[hybrid DFT (HSE06)] Ga5Ta6 (space group P63/mmc, #194), neutral missing Ta atom (11-fold site), 44-atom cell: near-Fermi-level density of states (DOS, window half-width ≈ 0.4 eV) = 0.350 states/eV per atom
[DFT (PBEsol)] Co2AgCu3 (space group P3m1): near-Fermi-level density of states (DOS, window half-width ≈ 0.4 eV) = 0.560 states/eV per atom, spin polarization ratio near the Fermi energy = -40.07 %, largest local magnetic moment (spin contribution) = 1.684 μB
[rVV10] laitakarite (Bi4Se3) (space group R-3m, #166), W-for-Bi substitution (3-fold site), 1 in 16: substitution energy E_sub = 4.16 eV
[DFT (PBEsol)] Pd9Y2La (space group P4/mmm, #123), neutral Pd self-interstitial, 24-atom cell, from the pure elements: ΔEf = 1.84 eV
[DFT (PBEsol)] BiAuCs2 (space group Cmcm, #63), neutral Au-on-Cs antisite defect, 32-atom cell, from the pure elements: ΔEf = 1.10 eV
[DFT (LDA)] GaIn2Sb3 (space group Imm2, #44): calculated VBM–CBM gap = 0.00 eV
[DFT (r2SCAN)] NbYSi (001) surface (space group P4/nmm, #129), 15.4 Å film: surface energy = 0.88 J m⁻²
[vdW-DF2] FeTa4P (space group P4/mcc, #124), neutral missing Fe atom, 24-atom cell: near-Fermi-level density of states (DOS, window half-width ≈ 0.4 eV) = 0.869 states/eV per atom
[DFT (r2SCAN)] NiIrSi (110) surface (space group F-43m, #216), 15.4 Å film: surface energy = 2.24 J m⁻²
[r²SCAN+rVV10+SOC] Sn5Ge3Si4 (space group Pm, #6): near-Fermi-level density of states (DOS, window half-width ≈ 0.4 eV) = 0.082 states/eV per atom
[DFT (PBEsol)] Ga2In2Sc3N7 (space group R3m, #160), Si-for-N substitution (site 3 of 7), 14.3% Si (remark: doubtful): total magnetic moment per cell = 0.116 μB, largest local magnetic moment (spin contribution) = 0.019 μB
[DFT (LDA)] AuRbCsP (space group Amm2, #38), neutral Au-on-Cs antisite defect, 32-atom cell, from the pure elements (remark: doubtful: it includes the strain energy of another functional's geometry): ΔEf = 0.72 eV